First-principles data

According to r2SCAN, CuZr<sub>2</sub>O<sub>5</sub> (Cc, No. 9) has a ρ<sub>calc</sub> of 6.00 g/cm^3, a decomposition energy (negative if stable) of 59 meV atom⁻¹ and an atomization energy per atom of 6.63 eV/atom. At the r2SCAN+rVV10 level, Zn<sub>3</sub>NiS<sub>5</sub> (Pmn2<sub>1</sub>, No. 31) shows a volume of 18.1 Å³ per atom. At the r2SCAN+U level, Tl<sub>2</sub>NiGeO<sub>5</sub> (P-1, No. 2) shows a calculated bandgap energy of 1.29 eV. According to r2SCAN, MgSi (P2<sub>1</sub>/m, No. 11) has a calculated bandgap energy of 0.00 eV. According to r2SCAN, Ba<sub>3</sub>RhAs<sub>3</sub> (Pnma, No. 62) has a magnetization M of 0.00 μB per atom. At the r2SCAN+U level, Ti<sub>2</sub>GeO<sub>3</sub> (C2, No. 5) shows a magnetization M of 0.00 μB per atom. At the r2SCAN+U level, MgF<sub>2</sub> (Pbcn, No. 60) shows a magnetization M of 0.00 μB per atom. At the r2SCAN+U+rVV10 level, Fe9(OH)27·5H2O (P1) shows a shear modulus μ of 41 GPa and an elastic modulus of 102 GPa.